DFT results

TiTaNb5Ru7 in Amm2, +2% uniaxial strain along [100] by DFT (PBE) -> maximum distance from Ru to its first-shell neighbors 3.141 Å, avg. transverse strain εT -0.668 %
orthorhombic RuCo7 in Amm2, +2% [010] uniaxial strain by DFT (PBE) -> maximum distance from Ru to its first-shell neighbors 2.571 Å, avg. transverse strain εT -0.415 %
orthorhombic WRu3O8 in Pmmm, ε_biax = +0.5% in the (001) plane by r2SCAN meta-GGA -> maximum distance from Ru to its first-shell neighbors 2.032 Å, εzz (z normal to the (001) plane) -0.256 %